DFT results

- ordered In0.5Al0.5P in Cm: HSEsol magnetic moment 0.00 μB per atom
- LiRuIn2 in Fm-3m: PBE magnetic moment 0.00 μB per atom
- MnSbOF3 in P-1: r²SCAN+rVV10 magnetic moment 0.00 μB per atom
- YRh2B2C in I4/mmm: r2SCAN magnetic moment 0.00 μB per atom
- ZrTiNi in Cmcm: r2SCAN magnetic moment 0.00 μB per atom
- Li2CeCl6 in P-31m: r²SCAN+rVV10 magnetic moment 0.00 μB per atom
- Ir2RuSi in I4/mcm: r2SCAN magnetic moment 0.00 μB per atom
- ScThN3 in P4/mbm: r2SCAN magnetic moment 0.00 μB per atom
- AcAuN in C2/m: r²SCAN+rVV10 magnetic moment 0.00 μB per atom
- Tl2PbOF2 in P4/nmm: r²SCAN+rVV10 magnetic moment 0.00 μB per atom
- Ba2LaUO6 in Fm-3m: r²SCAN+U magnetic moment 0.00 μB per atom
- Th3Al4 in Immm: r2SCAN magnetic moment 0.16 μB per atom
- Rh3Sn in I4/mmm: r2SCAN magnetic moment 0.22 μB per atom
- CsSnAs in P63mc: r²SCAN+rVV10 magnetic moment 0.00 μB per atom
- NaAlH4 in C2/m: PBE magnetic moment 0.00 μB per atom
- SrPdSn in Pnma: PBE magnetic moment 0.00 μB per atom